Simulation summary

At the LDA level, the (010) facet of O4 Ti1 V1 in Cmmm (film thickness 6.4 Å) shows a net magnetic moment μ of 0.17 μB per atom. According to r²SCAN, a (100)-cut slab of manganese phosphide (MnP) (≈10 Å thick, P → As substitution at the outermost P sites) has a net magnetic moment μ of 1.15 μB per atom. According to PBEsol, the (001) facet of β-iron monoboride (film thickness 7.9 Å) has a net magnetic moment μ of 0.81 μB per atom. According to optB86b-vdW, the (11$\bar{2}$0) facet of Co1 Cu1 in P$\bar{6}$m2 (film thickness 6.2 Å) has a net magnetic moment μ of 0.84 μB per atom. At the PBE level, WNbV2O8 in Pmmm shows a net magnetic moment μ of 0.30 μB per atom. According to r²SCAN, the (001) facet of Co3 Ir2 in Immm (film thickness 19.4 Å) has a net magnetic moment μ of 1.36 μB per atom. According to r²SCAN, the (110) facet of Co1 Mo1 Si1 in F$\bar{4}$3m (film thickness 3.9 Å) has a net magnetic moment μ of 0.28 μB per atom. At the PBEsol level, the (101) facet of L10 MnGa in P4/mmm (film thickness 10.9 Å) shows a net magnetic moment μ of 1.38 μB per atom.